Calculated properties

Compound, Functional, Transition-state Mo–C bond length for the bond being broken [Å], Modulus of the imaginary harmonic frequency of the transition structure on a rigid slab [1/cm], "Q_ads^TS (Bader, net) [e]", ΔZPE‡ (forward) [eV]
the reaction Mo(cyclo[C(CHCH3)CHCHCHCH])* → Mo* + cyclo[C(CHCH3)CHCHCHCH]* on Mo(110), rev-vdW-DF2, 3.06, 67, -1.33, 0.00